First-principles data

Q: What does HSE06 on r²SCAN geometries give for a single interstitial Mg atom in a-Ga2O3 (net charge +2, Fermi energy at midgap, cell average over ground-state sites) (remark: not checked against measurements; a learned potential made the glass)?
A: The solution energy (against a free Mg atom) is -6.78 eV.

Q: What does optB86b-vdW on r²SCAN geometries give for a Ca_Al center in AlCV2 (P63/mmc, No. 194) (remark: not checked against measurements)?
A: The solution energy (against bulk Ca and bulk Al) is 2.79 eV.

Q: What does PBEsol on r²SCAN geometries give for an In_N center in NW (Pm-3m, No. 221) (rich limits from the elemental reference phases or the onset of spontaneous vacancy formation, neglecting secondary compound phases) (remark: not checked against measurements)?
A: The solution energy (W-rich, In from bulk In) is 4.50 eV and the solution energy (N-rich, In from bulk In) is 5.60 eV.

Task: estimate the r2SCAN meta-GGA result for a Na_i center in NTa (P-62m, No. 189) (remark: not checked against measurements; may not be converged with the cell's size).
Answer: solution energy (against bulk Na) 9.70 eV

Q: What does r2SCAN meta-GGA give for a single interstitial Ag atom in a-W50Si20N30 (initially placed in the largest voids and relaxed, averaged over sites) (remark: not checked against measurements; a learned potential made the glass; the glass settled further at some sites)?
A: The solution energy (against bulk Ag) is 1.76 eV.

Q: What does r2SCAN meta-GGA give for a Cu_Ru center in RuSi (Pm-3m, No. 221) (rich limits from the elemental reference phases or the onset of spontaneous vacancy formation, neglecting secondary compound phases) (remark: not checked against measurements)?
A: The solution energy (Ru-rich, Cu from bulk Cu) is 1.63 eV and the solution energy (Si-rich, Cu from bulk Cu) is 1.36 eV.

Q: What does HSE06 on r²SCAN geometries give for an extra Ni atom in amorphous Ta2O5 (charge +1, Fermi level at mid-gap, mean over cells' lowest sites) (remark: not checked against measurements; a learned potential made the glass)?
A: The solution energy (against a free Ni atom) is -3.87 eV.

Task: estimate the RPBE on r²SCAN geometries result for a Ge_N center in NNb (P-6m2, No. 187) (rich limits from the elemental reference phases or the onset of spontaneous vacancy formation, neglecting secondary compound phases) (remark: not checked against measurements).
Answer: solution energy (Nb-rich, Ge from bulk Ge) 3.83 eV and solution energy (N-rich, Ge from bulk Ge) 5.74 eV